Calculated properties

compound & space group & case & functional & E$_{form}$ [eV] \\
\hline
ScInCS & P3m1 & neutral S vacancy, 36-atom supercell, referenced to the pure elements & GGA-PBEsol & 3.75 \\
InGa3Al2N6 & P3m1 & neutral N interstitial, 36-atom cell, from the pure elements & GGA-PBE & 3.86 \\